PbZnO2 [P4mm, no. 99] / WC / computed minimum direct band gap: 1.906 eV
Li4Au2GaPb [R3m] / PW91 (remark: doubtful: it includes the strain energy of another functional's geometry) / enthalpy of formation: -0.48 eV/atom
L11 CuNi / RPBE / average band velocity magnitude at EF: 3.572 10⁵ m/s
SnTaSe2S2, two-dimensional crystal / PBE (remark: doubtful: it includes the strain energy of another functional's geometry) / enthalpy of formation: -0.61 eV/atom
AgYSTe [Pmm2, no. 25], (001) plane strained biaxially by -2% / PET-OMat-S+D3(BJ) (machine-learned potential) / strain energy: 5.484 meV/atom / average in-plane stress (tensile positive): -1.806 GPa
Zn2GeSiN4 [P21, no. 4], -3% [100] uniaxial strain / PBE / strain energy: 8.789 meV/atom / uniaxial stress σ (positive in tension): -8.226 GPa
PdBr2, two-dimensional crystal / r2SCAN / workfunction: 5.62 eV
graphite (C) [P63/mmc, no. 194], (0001) plane strained biaxially by +0.5% / r2SCAN+rVV10 (remark: without LO-TO splitting) / highest Γ-point phonon frequency: 1573 cm-1 [experimental value: unstrained C (graphite, P63/mmc): highest zone-centre phonon 1588 cm⁻¹ (E1u infrared-active mode, infrared spectroscopy)]